First-principles data

compound	system	functional	remark	result
aqueous-phase Si–Si bond scission by water (aided by H3PO4) in the Si(SiH3)2F-SiH3 cluster model of Si	3 further explicit waters, etchant at 1 mol/L, associative path	ωB97M-V/SMD//B3LYP-D4	this method missed its lab check	ΔE_el(separated reactants → product complex) -110.8 kJ mol⁻¹
layered hexagonal (held flat) AlN with Y on 25% of the cation sites, with the dopants confined to every second basal plane	stress-free, Al36Y12N48 cell	r²SCAN+rVV10	-	effective coordination number around Al 4.2; average bond length of Al 1.960 Å; effective coordination number around Y 4.8; average bond length of Y 2.240 Å; effective coordination number around N 3.9; average bond length of N 1.998 Å